Computed values

## V₄Rh [C2/m], (0 1 0) slab, 6.2 Å slab
HSE06 results
density of states within about 0.2 eV of the Fermi energy: 0.699 states/eV per atom